Task: estimate the PBEsol+DMFT result for V2In in I4/mmm.
Answer: largest lasting moment of a d shell in the paramagnet 0.302 μB, largest instantaneous moment of a d shell 1.942 μB and mass enhancement of the quasiparticles 1.393

Q: What does PBEsol+DMFT give for the point defect Zr_Y in Mn1 Ni4 Y1 in No. 216 (1 out of 4)?
A: The largest lasting moment of a d shell in the paramagnet is 3.829 μB and the largest instantaneous moment of a d shell is 3.930 μB.

Task: estimate the PBEsol+DMFT result for W substituting for Ir in L12 TiIr3 in Pm-3m (16.7% W).
Answer: largest lasting moment of a d shell in the paramagnet 0.075 μB and largest instantaneous moment of a d shell 1.575 μB

Q: What does PBEsol+DMFT give for the point defect Al_Ir in A15 Nb3Ir (1 out of 8)?
A: The largest lasting moment of a d shell in the paramagnet is 0.096 μB and the largest instantaneous moment of a d shell is 1.730 μB.

Q: What does PBEsol+DMFT give for the (100) surface of PdNi4Cu4 in I4/mmm (7.6 Å film)?
A: The largest lasting moment of a d shell in the paramagnet is 0.629 μB, the largest instantaneous moment of a d shell is 1.027 μB and the mass enhancement of the quasiparticles is 2.538.

Task: estimate the PBEsol+DMFT result for Ni2Cu2Al3 in R3m.
Answer: largest lasting moment of a d shell in the paramagnet 0.101 μB, largest instantaneous moment of a d shell 0.971 μB and mass enhancement of the quasiparticles 1.255

Q: What does PBEsol+DMFT give for hcp Ni in P63/mmc?
A: The largest lasting moment of a d shell in the paramagnet is 0.334 μB and the largest instantaneous moment of a d shell is 1.041 μB.

Task: estimate the PBEsol+DMFT result for monoclinic NiCo2Se4(001) surface (film 5.3 angstroms in thickness).
Answer: largest lasting moment of a d shell in the paramagnet 0.347 μB, largest instantaneous moment of a d shell 1.501 μB and mass enhancement of the quasiparticles 1.367

Q: What does PBEsol+DMFT give for AgAu2VSe4 in P-42m?
A: The largest lasting moment of a d shell in the paramagnet is 0.157 μB and the largest instantaneous moment of a d shell is 1.781 μB.

Task: estimate the PBEsol+DMFT result for Mn2Co21B6 in Fm-3m.
Answer: largest lasting moment of a d shell in the paramagnet 3.410 μB and largest instantaneous moment of a d shell 3.620 μB

Task: estimate the PBEsol+DMFT result for the point defect As_S (site 3 of 4) in Mo1 S8 V1 W2 in No. 44 (1 out of 16).
Answer: largest lasting moment of a d shell in the paramagnet 0.280 μB and largest instantaneous moment of a d shell 1.795 μB

Task: estimate the PBEsol+DMFT result for the (010) surface of Y2Fe2CSn2 in C2/m (4.1 Å film).
Answer: largest lasting moment of a d shell in the paramagnet 0.544 μB, largest instantaneous moment of a d shell 1.848 μB and mass enhancement of the quasiparticles 1.484

Task: estimate the PBEsol+DMFT result for Nb1 S3 Se1 Sn1 in No. 6.
Answer: largest lasting moment of a d shell in the paramagnet 0.206 μB, largest instantaneous moment of a d shell 1.678 μB and mass enhancement of the quasiparticles 1.125

Task: estimate the PBEsol+DMFT result for the point defect Ga_Pt (site 1 of 3) in Cu1 Ni4 Pt5 in No. 123 (doped with 20% gallium).
Answer: largest lasting moment of a d shell in the paramagnet 0.368 μB and largest instantaneous moment of a d shell 1.064 μB

Task: estimate the PBEsol+DMFT result for the point defect Mo_V in Si6 Ti7 V3 in No. 189 (1 out of 6).
Answer: largest lasting moment of a d shell in the paramagnet 0.756 μB and largest instantaneous moment of a d shell 2.041 μB

Task: estimate the PBEsol+DMFT result for Mg1 Rh2 Si1 in No. 225.
Answer: largest lasting moment of a d shell in the paramagnet 0.023 μB, largest instantaneous moment of a d shell 1.091 μB and mass enhancement of the quasiparticles 1.078